Simulation summary

Crystal; System; Functional; Remark; Result
amorphous In-Ga-O with In:Ga = 1:5; "O atom (bonded to 3 Ga; 2.07 Å from the defect) at interstitial H (charge +1; as a hydroxyl; nearest metals Ga at 2.3 Å, Ga at 2.5 Å, Ga at 2.5 Å, Ga at 2.7 Å and Ga at 3.2 Å)"; LAK on r2SCAN geometries; "such values missed their lab check; a learned potential made the glass; the sign means little, as η is near 1"; quadrupole coupling C_Q of ¹⁷O -3.82 MHz
amorphous In-Ga-Zn oxide (In:Ga:Zn = 1:4:1); "O atom (bonded to 1 In, 2 Ga and 1 Zn; 2.59 Å from the defect) at an O vacancy (charge 0; the missing O was bonded to 1 In, 2 Ga and 1 Zn; nearest metals Ga at 1.5 Å, Zn at 1.7 Å, Ga at 2.3 Å, In at 2.3 Å and Ga at 3.5 Å)"; r2SCAN; "such values missed their lab check; a learned potential made the glass"; "quadrupole coupling C_Q of ¹⁷O 0.86 MHz; field-gradient asymmetry η 0.72"
amorphous In-Ga-O with In:Ga = 2:1; "O atom (bonded to 3 In and 1 Ga; 2.76 Å from the defect) at an O vacancy holding two H (charge +2; as one H on metal and a hydroxyl; the missing O was bonded to 1 In and 2 Ga; nearest metals Ga at 2.0 Å, Ga at 2.1 Å, In at 2.4 Å, In at 3.0 Å and Ga at 3.7 Å)"; LAK on r2SCAN geometries; "such values missed their lab check; a learned potential made the glass"; quadrupole coupling C_Q of ¹⁷O -2.80 MHz
non-crystalline In–Ga–Zn oxide with [In]:[Ga]:[Zn] = 3:1:1; "O atom (bonded to 2 In and 2 Zn; 2.75 Å from the defect) at interstitial H (charge -1; as H on metal; nearest metals Zn at 1.6 Å, In at 1.9 Å, In at 3.0 Å, In at 3.4 Å and In at 3.5 Å)"; LAK on r2SCAN geometries; "such values missed their lab check; a learned potential made the glass; usually not the lowest form at this charge"; quadrupole coupling C_Q of ¹⁷O 1.95 MHz
amorphous In-Ga-Zn oxide (In:Ga:Zn = 1:3:6); "O atom (bonded to 4 Zn; 3.93 Å from the defect) at interstitial H (charge -1; as a hydroxyl; nearest metals Zn at 2.3 Å, Zn at 2.4 Å, Ga at 2.6 Å, Zn at 2.6 Å and In at 3.0 Å)"; LAK on r2SCAN geometries; "such values missed their lab check; a learned potential made the glass; metals trap two of the electrons, and in HSE06 such forms are almost never as stable as charge +1; includes a lasting rearrangement of the glass; the sign means little, as η is near 1"; quadrupole coupling C_Q of ¹⁷O -1.50 MHz
amorphous In-Zn-O with In:Zn = 2:1; O atom (bonded to 4 In at 2.10 to 2.35 Å), defect-free, melt-quenched sample 6; r2SCAN; "such values missed their lab check; a learned potential made the glass"; "quadrupole coupling C_Q of ¹⁷O 3.17 MHz; field-gradient asymmetry η 0.07"
amorphous In-Ga-Zn oxide (In:Ga:Zn = 10:1:1); "O atom (bonded to 3 In; to 4 In without the defect; 3.25 Å from the defect) at an O vacancy holding one H (charge -1; as H on metal; the missing O was bonded to 3 In; nearest metals In at 1.8 Å, In at 2.2 Å, In at 2.2 Å, In at 2.9 Å and In at 3.6 Å)"; r2SCAN; "such values missed their lab check; a learned potential made the glass; it may ionize in a larger cell; metals trap two of the electrons, and in HSE06 such forms are almost never as stable as charge +1; the sign means little, as η is near 1"; "quadrupole coupling C_Q of ¹⁷O -2.75 MHz; field-gradient asymmetry η 0.91"
amorphous In-Ga-Zn oxide (In:Ga:Zn = 2:1:3); "O atom (bonded to 3 In and 1 Zn; 2.69 Å from the defect) at interstitial H (charge -1; as H on metal; nearest metals Zn at 1.7 Å, Zn at 1.7 Å, Zn at 2.5 Å, Zn at 2.7 Å and In at 3.0 Å)"; r2SCAN; "such values missed their lab check; a learned potential made the glass; usually not the lowest form at this charge; includes a lasting rearrangement of the glass"; "quadrupole coupling C_Q of ¹⁷O 3.55 MHz; field-gradient asymmetry η 0.28"
amorphous In-Ga-O with In:Ga = 1:2; "O atom (bonded to 2 In and 1 Ga; 2.90 Å from the defect) at an O vacancy holding one H (charge +1; as H on metal; the missing O was bonded to 2 In and 1 Ga; nearest metals Ga at 1.7 Å, In at 2.1 Å, In at 2.3 Å, Ga at 3.4 Å and Ga at 3.5 Å)"; HSE06 on r2SCAN geometries; "such values missed their lab check; a learned potential made the glass"; quadrupole coupling C_Q of ¹⁷O 5.02 MHz
non-crystalline In–Ga–Zn oxide with [In]:[Ga]:[Zn] = 1:2:1; "O atom (bonded to 3 In and 1 Zn; 2.90 Å from the defect) at an O vacancy with one H 3.9 Å away (charge -1; as H on metal; the missing O was bonded to 2 Ga and 1 Zn; the metals nearest to the vacant site are Ga at 1.3 Å, Ga at 2.1 Å, In at 2.1 Å, Ga at 3.3 Å and Ga at 3.4 Å)"; LAK on r2SCAN geometries; "such values missed their lab check; a learned potential made the glass; metals trap two of the electrons, and in HSE06 such forms are almost never as stable as charge +1"; quadrupole coupling C_Q of ¹⁷O 2.15 MHz
amorphous In-Zn oxide (In:Zn = 1:5); "O atom (bonded to 1 In and 3 Zn; 2.44 Å from the defect) at an O vacancy with one H 2.2 Å away (charge -1; as H on metal; the missing O was bonded to 4 Zn; the metals nearest to the vacant site are Zn at 1.6 Å, Zn at 1.6 Å, Zn at 1.9 Å, Zn at 2.3 Å and Zn at 3.4 Å)"; HSE06 on r2SCAN geometries; "such values missed their lab check; a learned potential made the glass; it may ionize in a larger cell; metals trap two of the electrons, and in HSE06 such forms are almost never as stable as charge +1"; quadrupole coupling C_Q of ¹⁷O 2.85 MHz
amorphous In-Ga-Zn oxide (In:Ga:Zn = 5:1:3); "O atom (bonded to 3 In and 1 Zn; 3.52 Å from the defect) at interstitial H (charge -1; as a hydroxyl; nearest metals In at 2.3 Å, Zn at 2.5 Å, In at 2.5 Å, In at 2.7 Å and Zn at 3.0 Å)"; r2SCAN; "such values missed their lab check; a learned potential made the glass; metals trap two of the electrons, and in HSE06 such forms are almost never as stable as charge +1; includes a lasting rearrangement of the glass"; "quadrupole coupling C_Q of ¹⁷O -2.49 MHz; field-gradient asymmetry η 0.14"
non-crystalline In–Ga–Zn oxide with [In]:[Ga]:[Zn] = 3:2:1; "O atom (bonded to 1 In and 2 Ga; 2.58 Å from the defect) at interstitial H (charge -1; as H on metal; nearest metals In at 1.8 Å, In at 1.9 Å, Ga at 2.9 Å, Ga at 3.0 Å and Ga at 3.1 Å)"; r2SCAN; "such values missed their lab check; a learned potential made the glass; usually not the lowest form at this charge; includes a lasting rearrangement of the glass"; "quadrupole coupling C_Q of ¹⁷O 6.13 MHz; field-gradient asymmetry η 0.31"
amorphous In-Ga-Zn oxide (In:Ga:Zn = 2:1:2); "O atom (bonded to 2 In and 1 Ga; 3.32 Å from the defect) at an O vacancy holding one H (charge +1; as H on metal; the missing O was bonded to 2 Ga and 1 Zn; nearest metals Ga at 1.7 Å, Zn at 2.1 Å, Ga at 2.8 Å, Zn at 2.9 Å and In at 3.4 Å)"; LAK on r2SCAN geometries; "such values missed their lab check; a learned potential made the glass; includes a lasting rearrangement of the glass"; quadrupole coupling C_Q of ¹⁷O 6.15 MHz
non-crystalline Ga2O3; O atom (bonded to 3 Ga at 1.87 to 1.91 Å), defect-free, melt-quenched sample 8; HSE06 on r2SCAN geometries; "such values missed their lab check; a learned potential made the glass"; quadrupole coupling C_Q of ¹⁷O 6.27 MHz
amorphous InGaZnO4; "O atom (bonded to 1 In, 2 Ga and 1 Zn; 3.01 Å from the defect) at an O vacancy with one H 2.7 Å away (charge -1; as H on metal; the missing O was bonded to 1 In and 3 Zn; the metals nearest to the vacant site are In at 1.4 Å, Zn at 2.2 Å, Zn at 2.4 Å, Zn at 3.0 Å and In at 3.2 Å)"; LAK on r2SCAN geometries; "such values missed their lab check; a learned potential made the glass; metals trap two of the electrons, and in HSE06 such forms are almost never as stable as charge +1; includes a lasting rearrangement of the glass"; quadrupole coupling C_Q of ¹⁷O -1.38 MHz
non-crystalline In–Ga–Zn oxide with [In]:[Ga]:[Zn] = 1:1:2; O atom (bonded to 2 In and 1 Ga at 1.84 to 2.15 Å), defect-free, melt-quenched sample 8; HSE06 on r2SCAN geometries; "such values missed their lab check; a learned potential made the glass"; quadrupole coupling C_Q of ¹⁷O 4.69 MHz
amorphous In-Zn-O with In:Zn = 1:3; O atom (bonded to 1 In and 3 Zn at 1.94 to 2.11 Å), defect-free, melt-quenched sample 5; HSE06 on r2SCAN geometries; "such values missed their lab check; a learned potential made the glass"; quadrupole coupling C_Q of ¹⁷O 0.76 MHz
non-crystalline In–Ga–Zn oxide with [In]:[Ga]:[Zn] = 2:3:1; "O atom (bonded to 1 In, 1 Ga and 2 Zn; 3.76 Å from the defect) at an O vacancy (charge +2; the missing O was bonded to 1 In and 2 Ga; nearest metals Ga at 2.4 Å, In at 2.5 Å, Ga at 3.4 Å, In at 3.4 Å and Ga at 3.4 Å)"; r2SCAN; "such values missed their lab check; a learned potential made the glass; includes a lasting rearrangement of the glass; the sign means little, as η is near 1"; "quadrupole coupling C_Q of ¹⁷O 2.96 MHz; field-gradient asymmetry η 0.90"
amorphous In-Zn-O with In:Zn = 1:1; "O atom (bonded to 3 In and 2 Zn; 3.32 Å from the defect) at an O vacancy holding one H (charge -1; as H on metal; the missing O was bonded to 3 In; nearest metals In at 2.1 Å, In at 2.2 Å, In at 2.3 Å, Zn at 3.1 Å and Zn at 3.2 Å)"; r2SCAN; "such values missed their lab check; a learned potential made the glass; it may ionize in a larger cell; metals trap two of the electrons, and in HSE06 such forms are almost never as stable as charge +1"; "quadrupole coupling C_Q of ¹⁷O 1.19 MHz; field-gradient asymmetry η 0.17"
non-crystalline In–Ga–Zn oxide with [In]:[Ga]:[Zn] = 1:1:4; "O atom (bonded to 1 In and 2 Zn; to 2 In and 2 Zn without the defect; 3.29 Å from the defect) at interstitial H (charge -1; as a hydroxyl; nearest metals Zn at 2.4 Å, Ga at 2.6 Å, Zn at 2.6 Å, Ga at 2.7 Å and Zn at 2.8 Å)"; r2SCAN; "such values missed their lab check; a learned potential made the glass; the structure isn't a minimum in HSE06; it may ionize in a larger cell; metals trap two of the electrons, and in HSE06 such forms are almost never as stable as charge +1; includes a lasting rearrangement of the glass"; "quadrupole coupling C_Q of ¹⁷O 3.13 MHz; field-gradient asymmetry η 0.37"
amorphous Ga-Zn-O with Ga:Zn = 2:1; "O atom (bonded to 2 Ga and 1 Zn; 3.65 Å from the defect) at interstitial H (charge +1; as a hydroxyl; nearest metals Ga at 2.3 Å, Ga at 2.4 Å, Ga at 2.6 Å, Zn at 2.6 Å and Zn at 3.0 Å)"; r2SCAN; "such values missed their lab check; a learned potential made the glass"; "quadrupole coupling C_Q of ¹⁷O 4.55 MHz; field-gradient asymmetry η 0.24"
amorphous Ga-Zn-O with Ga:Zn = 5:1; "O atom (bonded to 3 Ga; 3.00 Å from the defect) at an O vacancy with one H 3.9 Å away (charge +1; as H on metal; the missing O was bonded to 3 Ga; the metals nearest to the vacant site are Ga at 1.8 Å, Ga at 2.1 Å, Ga at 2.4 Å, Ga at 2.9 Å and Ga at 3.2 Å)"; LAK on r2SCAN geometries; "such values missed their lab check; a learned potential made the glass"; quadrupole coupling C_Q of ¹⁷O 5.55 MHz
amorphous In-Ga-O with In:Ga = 3:1; O atom (bonded to 3 In at 2.10 to 2.16 Å), defect-free, melt-quenched sample 6; HSE06 on r2SCAN geometries; "such values missed their lab check; a learned potential made the glass"; quadrupole coupling C_Q of ¹⁷O 4.12 MHz
amorphous Ga-Zn-O with Ga:Zn = 1:5; "O atom (of a hydroxyl; neighbours Zn at 2.16 Å (which has 4 O), Zn at 2.19 Å (4 O), Zn at 2.19 Å (4 O); H at 0.974 Å; 0.97 Å from the defect) at interstitial H (charge -1; as a hydroxyl; nearest metals Zn at 2.3 Å, Zn at 2.5 Å, Zn at 2.8 Å, Zn at 3.0 Å and Zn at 3.4 Å)"; LAK on r2SCAN geometries; "such values missed their lab check; a learned potential made the glass; metals trap two of the electrons, and in HSE06 such forms are almost never as stable as charge +1; includes a lasting rearrangement of the glass"; "quadrupole coupling C_Q of ¹⁷O -5.72 MHz; field-gradient asymmetry η 0.34"
non-crystalline In–Ga–Zn oxide with [In]:[Ga]:[Zn] = 5:1:6; "O atom (bonded to 1 In, 1 Ga and 1 Zn; to 2 In, 1 Ga and 1 Zn without the defect; 3.28 Å from the defect) at an O vacancy with one H 3.3 Å away (charge -1; as H on metal; the missing O was bonded to 2 In and 2 Zn; the metals nearest to the vacant site are In at 1.6 Å, Zn at 1.8 Å, Zn at 2.0 Å, Zn at 2.3 Å and Zn at 3.6 Å)"; r2SCAN; "such values missed their lab check; a learned potential made the glass; it may ionize in a larger cell; metals trap two of the electrons, and in HSE06 such forms are almost never as stable as charge +1"; "quadrupole coupling C_Q of ¹⁷O 4.17 MHz; field-gradient asymmetry η 0.21"
non-crystalline In–Ga–Zn oxide with [In]:[Ga]:[Zn] = 1:3:2; "O atom (bonded to 2 In and 1 Ga; 3.21 Å from the defect) at interstitial H (charge +1; as a hydroxyl; nearest metals Ga at 2.5 Å, Ga at 2.5 Å, Ga at 3.3 Å, Zn at 3.4 Å and Ga at 3.5 Å)"; HSE06 on r2SCAN geometries; "such values missed their lab check; a learned potential made the glass"; quadrupole coupling C_Q of ¹⁷O 5.95 MHz
non-crystalline In2O3; O atom (bonded to 4 In at 2.13 to 2.23 Å), defect-free, melt-quenched sample 6; HSE06 on r2SCAN geometries; "such values missed their lab check; a learned potential made the glass"; quadrupole coupling C_Q of ¹⁷O -2.09 MHz
amorphous Ga-Zn-O with Ga:Zn = 1:1; "O atom (bonded to 3 Ga; 2.69 Å from the defect) at an O vacancy with one H 2.5 Å away (charge -1; as H on metal; the missing O was bonded to 1 Ga and 2 Zn; the metals nearest to the vacant site are Ga at 1.6 Å, Zn at 1.7 Å, Zn at 2.2 Å, Ga at 2.9 Å and Ga at 3.3 Å)"; r2SCAN; "such values missed their lab check; a learned potential made the glass; metals trap two of the electrons"; "quadrupole coupling C_Q of ¹⁷O 4.71 MHz; field-gradient asymmetry η 0.85"
amorphous In-Ga oxide (In:Ga = 1:1); "O atom (bonded to 1 In and 2 Ga; 3.12 Å from the defect) at an O vacancy (charge 0; the missing O was bonded to 2 In and 2 Ga; nearest metals In at 2.0 Å, Ga at 2.0 Å, Ga at 2.4 Å, In at 2.9 Å and In at 3.4 Å)"; HSE06 on r2SCAN geometries; "such values missed their lab check; a learned potential made the glass"; quadrupole coupling C_Q of ¹⁷O 6.23 MHz
non-crystalline In–Ga–Zn oxide with [In]:[Ga]:[Zn] = 4:1:1; "O atom (bonded to 3 In and 1 Zn; 3.56 Å from the defect) at an O vacancy with one H 3.6 Å away (charge -1; as H on metal; the missing O was bonded to 2 In, 1 Ga and 1 Zn; the metals nearest to the vacant site are Zn at 1.8 Å, In at 1.8 Å, Zn at 2.5 Å, In at 2.7 Å and In at 3.5 Å)"; r2SCAN; "such values missed their lab check; a learned potential made the glass; it may ionize in a larger cell; metals trap two of the electrons, and in HSE06 such forms are almost never as stable as charge +1"; "quadrupole coupling C_Q of ¹⁷O 2.86 MHz; field-gradient asymmetry η 0.50"
amorphous In-Ga-Zn oxide (In:Ga:Zn = 2:1:1); "O atom (bonded to 1 In and 2 Ga; 2.88 Å from the defect) at an O vacancy holding one H (charge -1; as H on metal; the missing O was bonded to 1 In, 1 Ga and 1 Zn; nearest metals Ga at 1.5 Å, In at 1.8 Å, Zn at 2.1 Å, In at 3.6 Å and In at 3.6 Å)"; LAK on r2SCAN geometries; "such values missed their lab check; a learned potential made the glass; it may ionize in a larger cell; metals trap two of the electrons, and in HSE06 such forms are almost never as stable as charge +1"; quadrupole coupling C_Q of ¹⁷O 4.75 MHz